Mg2RhBiO6 in R3, neutral Bi interstitial, 40-atom cell
functional: HSE06
remark: doubtful: a missing or small moment may come from starting with too little spin, or none
theoretical highest occupied to lowest unoccupied eigenvalue gap: 0.000 eV

Cu₃N in Pm3̄m, #221, As_{Cu} defect, dopant: As, 4.17%
functional: HSE06
theoretical highest occupied to lowest unoccupied eigenvalue gap: 0.000 eV

Sr₂SbBr in R3̄m, #166, neutral V_{Br} defect, calculated in a cell of 28 atoms
functional: RS-DDH
theoretical highest occupied to lowest unoccupied eigenvalue gap: 0.832 eV
maximum local spin moment: 0.012 μ_B

SrO₆Cl₂ in Fdd2, #43, S_{Cl} defect, 1 of 8 replaced
functional: DD-r2SCANH
theoretical highest occupied to lowest unoccupied eigenvalue gap: 5.842 eV
net μ_spin per cell: 1 μ_B
maximum local spin moment: 0.252 μ_B

In₂GaP₃ in P2₁, #4, neutral Pᵢ defect, calculated in a cell of 24 atoms
functional: HSE06
theoretical highest occupied to lowest unoccupied eigenvalue gap: 0.000 eV

wurtzite InN
functional: OFR2
theoretical highest occupied to lowest unoccupied eigenvalue gap: 0.000 eV

InAlAsSb in Cm, #8, neutral As_{In} defect (next to 4 Sb), calculated in a cell of 32 atoms
functional: HSE06
theoretical highest occupied to lowest unoccupied eigenvalue gap: 0.000 eV

Cd₂SnO₄ in Pbam, #55, Si_{O} defect (5-fold site), 1 of 16 replaced
functional: LDA
remark: doubtful: the moment doesn't fit the electron count, so bands are partly filled on this k-mesh
theoretical highest occupied to lowest unoccupied eigenvalue gap: 0.000 eV

LN-type ZnTiO₃, Cr_{Ti} defect, 1 of 8 replaced
functional: vdW-DF2
theoretical highest occupied to lowest unoccupied eigenvalue gap: 0.177 eV

Sn2Ge5Se3Te4 in P1, neutral Te-on-Sn antisite (next to 1 Se and 5 Te), 28-atom cell
functional: GGA-PBEsol
theoretical highest occupied to lowest unoccupied eigenvalue gap: 0.000 eV

Cd₃HgS₃Te in Pmm2, #25, Br_{S} defect (site 2 of 3), 1 of 12 replaced
functional: GGA-PBEsol
theoretical highest occupied to lowest unoccupied eigenvalue gap: 0.000 eV

wurtzite-stannite MgCu₂SiS₄, Ga_{Mg} defect, 1 of 4 replaced
functional: HSE06
theoretical highest occupied to lowest unoccupied eigenvalue gap: 0.656 eV
net μ_spin per cell: 1 μ_B
maximum local spin moment: 0.263 μ_B

Rh₁₂Sn₁₂SbS₁₁ in P1, #1
functional: r²SCAN
theoretical highest occupied to lowest unoccupied eigenvalue gap: 0.000 eV

CrF₅ in C2/c, #15
functional: HSE06
theoretical highest occupied to lowest unoccupied eigenvalue gap: 2.425 eV
maximum local spin moment: 0.884 μ_B

In₃Ga₃As₂Sb₄ in Pmm2, #25, Cd_{Ga} defect (site 1 of 3), 1 of 6 replaced
functional: optB88-vdW
theoretical highest occupied to lowest unoccupied eigenvalue gap: 0.000 eV

NaLaCoWO₆ in P2₁/m, #11, neutral V_{Na} defect, calculated in a cell of 40 atoms
functional: PBE0
theoretical highest occupied to lowest unoccupied eigenvalue gap: 1.679 eV
net μ_spin per cell: 13 μ_B
maximum local spin moment: 3.198 μ_B

Pb₃TiSn₂O₉ in P3m1, #156, In_{Pb} defect (site 3 of 3), 1 of 6 replaced
functional: HSE06
theoretical highest occupied to lowest unoccupied eigenvalue gap: 0.000 eV

TiSn3S6Se2 in P3m1, neutral S vacancy (site 4 of 6), 36-atom cell
functional: HSE06+D3(BJ)
theoretical highest occupied to lowest unoccupied eigenvalue gap: 0.133 eV
net μ_spin per cell: 2 μ_B
maximum local spin moment: 0.556 μ_B

LiH₂SeI in Pmma, #51, Sb_{Se} defect, 1 of 8 replaced
functional: DD-r2SCANH
theoretical highest occupied to lowest unoccupied eigenvalue gap: 3.017 eV
net μ_spin per cell: 1 μ_B

In₂Ga₂P₃Sb in Pm, #6, Se_{Sb} defect, 1 of 4 replaced
functional: WC
theoretical highest occupied to lowest unoccupied eigenvalue gap: 0.000 eV

Ta7NbC4 in P3m1, Ge substituting for C (site 4 of 4), 1 in 16
functional: LDA
theoretical highest occupied to lowest unoccupied eigenvalue gap: 0.000 eV

Mn₆Al₁₇CdSi₂ in Cm, #8
functional: HSE06
theoretical highest occupied to lowest unoccupied eigenvalue gap: 0.000 eV

In₂Ga₄P₃As₃ in P1, #1, neutral V_{As} defect (next to 3 Ga and 1 In), calculated in a cell of 24 atoms
functional: LDA
theoretical highest occupied to lowest unoccupied eigenvalue gap: 0.000 eV

Nb₃Al₂C in P4₁32, #213, Ga_{Al} defect, 1 of 8 replaced
functional: r2SCAN+D3(BJ)-ATM+SOC
theoretical highest occupied to lowest unoccupied eigenvalue gap: 0.000 eV